formula & symmetry & theory & result \\
\hline
MgNi & P6$_3$/mmc & r²SCAN & 3d orbital population per Ni atom (occupied states) 9.0; normalized first moment of the occupied Ni 3d projected density of states about E$_F$ -1.58 eV \\
Y$_2$Ru$_3$Zn & R$\bar{3}$m & r²SCAN & C$_{abs}$/V of a small sphere in water (400–700 nm) 14 μm²/μm³; C$_{abs}$/V of a small sphere in water (700–1350 nm) 3.7 μm²/μm³ \\
C$_{34}$H$_{28}$S$_2$ & P$\bar{1}$ & r²SCAN+rVV10 & energy above the hull (EAH) 151 meV atom⁻¹; crystal binding energy relative to isolated atoms 5.20 eV per atom; mass per unit volume 1.36 g cm⁻³ \\
MgNiSi2 & P21/m & r²SCAN & unscreened free-electron (Drude) plasma energy 5.44 eV; minimum unscreened plasma energy over polarizations 3.03 eV; energy of the lowest plasmon mode 18.01 eV; opaque-surface solar absorptance α$_{sol}$ 44 %; T$_{vis}$ of a 10 nm film 26 %; hyperbolic window width 0.18 eV \\
ordered Pt$_2$Ge$_{0.5}$Si$_{0.5}$ & P4/mmm & r²SCAN & worst-axis ρ$_{0λ}$ 17.9 ×10⁻¹⁶ Ω m² \\
SrCo$_2$(PO$_4$)$_2$ & P$\bar{1}$ & r²SCAN+U & closest P–O contact distance 1.51 Å; closest Co–O contact distance 2.00 Å; closest Sr–O contact distance 2.53 Å \\
ScCu2Zn9 & P6/mmm & r²SCAN & ħω_p 5.57 eV; √⟨v_F²⟩ 8.71 ×10⁵ m/s; ρ·λ 14.9 ×10⁻¹⁶ Ω m²; lowest free-carrier plasma energy 5.10 eV; maximum plasma energy ħω_p 6.41 eV; electrical resistivity times electron mean free path (ρ·λ) for transport along the best axis 12.3 ×10⁻¹⁶ Ω m² \\
CaMg$_6$Ag$_4$ & P$\bar{6}$m2 & r²SCAN & Bader partial charge averaged over Ca sites 1.40 e; Bader partial charge averaged over Mg sites 1.38 e; Bader partial charge averaged over Ag sites -2.43 e \\
Bi$_6$FeNb$_3$O$_{18}$ & P1 & r²SCAN+U & 24 component of the elastic stiffness tensor in Voigt notation -4.7 GPa; 25 component of the elastic stiffness tensor in Voigt notation -3.6 GPa; 26 component of the elastic stiffness tensor in Voigt notation 1.9 GPa; 34 component of the elastic stiffness tensor in Voigt notation -3.8 GPa; 35 component of the elastic stiffness tensor in Voigt notation 2.2 GPa; 36 component of the elastic stiffness tensor in Voigt notation 3.8 GPa \\
Mg$_2$Au$_3$Zn$_5$ & Cmc2$_1$ & r²SCAN & N(E$_F$) including spin-orbit coupling 0.24 per eV per atom \\
LiSr$_3$RuO$_6$ & R$\bar{3}$c & r²SCAN & average spin moment per Ru atom including induced moments 2.92 μ_B \\
La$_2$MgNi$_3$Sn$_4$ & P$\bar{4}$m2 & r²SCAN & volume 21.6 Å³ per atom \\
Al$_2$WO$_6$ & P4$_2$/mnm & r²SCAN & density of states effective mass for electrons 1.2 mₑ; conduction band effective density of states N$_c$ at 300 K 3.2e+19 cm⁻³; energy separation between the two lowest conduction bands 0.98 eV; m$_h$* 1.7 mₑ; density of states effective mass of holes 1.7 mₑ; valence band effective density of states N$_v$ at 300 K 5.6e+19 cm⁻³ \\
Sr$_3$La$_2$Pt$_4$Zn$_2$ & P$\bar{3}$m1 & r²SCAN+rVV10 & Sr 4d partial density of states at the Fermi level per eV per Sr atom 0.26; La 5d partial density of states at the Fermi level per eV per La atom 0.99; La 4f partial density of states at the Fermi level per eV per La atom 0.066; Pt 5d partial density of states at the Fermi level per eV per Pt atom 0.12; Zn 3d partial density of states at the Fermi level per eV per Zn atom 0.006 \\
BaLa$_4$Al$_5$ & P4/mmm & r²SCAN & ħω_p 3.03 eV; √⟨v_F²⟩ 4.99 ×10⁵ m/s; ρ·λ 32.3 ×10⁻¹⁶ Ω m²; lowest free-carrier plasma energy 2.34 eV; maximum plasma energy ħω_p 3.32 eV; electrical resistivity times electron mean free path (ρ·λ) for transport along the best axis 24.4 ×10⁻¹⁶ Ω m² \\
Ba$_2$RhIrN$_2$ & Pmmm & r²SCAN & 5p orbital population per Ba atom (occupied states) 6.0; normalized first moment of the occupied Ba 5p projected density of states about E$_F$ -12.99 eV; 4d orbital population per Rh atom (occupied states) 8.0; normalized first moment of the occupied Rh 4d projected density of states about E$_F$ -2.21 eV; 5d orbital population per Ir atom (occupied states) 7.7; normalized first moment of the occupied Ir 5d projected density of states about E$_F$ -2.38 eV \\
CaAu2Al2 & I4/mmm & r²SCAN & ħω_p 6.12 eV; √⟨v_F²⟩ 7.86 ×10⁵ m/s; ρ·λ 10.9 ×10⁻¹⁶ Ω m²; lowest free-carrier plasma energy 5.20 eV; maximum plasma energy ħω_p 6.53 eV; electrical resistivity times electron mean free path (ρ·λ) for transport along the best axis 9.58 ×10⁻¹⁶ Ω m² \\
YScMgCo & P4mm & r²SCAN & worst-axis ρ$_{0λ}$ 50.3 ×10⁻¹⁶ Ω m²; transport spin polarization 87 % \\
TiPdIn$_2$ & P4/mmm & r²SCAN & logarithmic volume derivative of the magnetic moment 8.88; inverse volume compressibility 108 GPa \\
Nb$_2$Ru$_2$Zn & Cmcm & r²SCAN & intensity reflection coefficient at 450 nm 62 %; intensity reflection coefficient at 550 nm 58 %; intensity reflection coefficient at 633 nm 57 %; intensity reflection coefficient at 650 nm 56 % \\
Sc$_2$Zr$_3$Zn$_3$ & Immm & r²SCAN & CIELAB lightness L* 79; redness (a*) -1; CIELAB yellow-blue coordinate b* 2; CIELAB chroma C* 2 \\
Sr2InSn4 & P21/m & r²SCAN & formation energy from the elements -0.45 eV per atom \\
Li$_{12}$Mg$_3$Si$_4$ & I$\bar{4}$3d & HSE06 & computed E$_{gap}$ 0.00 eV \\
CsScP$_2$Se$_3$S$_4$ & C2 & r²SCAN+rVV10 & cesium electric field gradient (V$_{zz}$) 5.59 ×10²¹ V/m²; EFG asymmetry parameter η at the Cs site 0.62; magnitude of the Cs quadrupole coupling constant 0.463 MHz; highest nuclear quadrupole resonance frequency of cesium 0.095 MHz; scandium electric field gradient (V$_{zz}$) -1.12 ×10²¹ V/m²; EFG asymmetry parameter η at the Sc site 0.51 \\
CaHfRuO$_6$ & P$\bar{3}$1c & r²SCAN & spontaneous magnetization 0.20 T; spin polarisation at the Fermi level 100 % \\
Ag$_3$Bi$_3$SnS$_8$ & R$\bar{3}$m & r²SCAN shifted to the HSE06 gap & refractive index perpendicular to the c axis at 589 nm 4.40; refractive index n in the crystallographic c direction at λ = 589 nm 3.92 \\
CeCuMgS$_3$ & P2$_1$/m & r²SCAN & average Bader volume per Ce atom 19.9 Å3; average Bader volume per Cu atom 11.9 Å3; average Bader volume per Mg atom 5.7 Å3; average Bader volume per S atom 27.3 Å3 \\
K2WBr6 & I4/m & r²SCAN+U+rVV10 & average spin moment per W atom including induced moments 2 μ_B \\
Ti$_3$CrGa$_2$C$_2$ & P3m1 & r²SCAN & B$_0$ 145 GPa \\
CClF3 & Cmc21 & r²SCAN+rVV10 & formation energy from the elements -1.59 eV per atom \\
AuGe & P6$_3$/mmc & r²SCAN & unscreened free-electron (Drude) plasma energy 7.55 eV; minimum unscreened plasma energy over polarizations 7.27 eV; energy of the lowest plasmon mode 12.62 eV; Q$_{LSP}$ (−ε′/ε″) at 633 nm 0.94; opaque-surface solar absorptance α$_{sol}$ 24 %; T$_{vis}$ of a 10 nm film 17 % \\
Zr$_3$TaSe$_8$ & R$\bar{3}$m & r²SCAN+rVV10 & closest Ta–Se contact distance 2.61 Å; closest Zr–Se contact distance 2.68 Å \\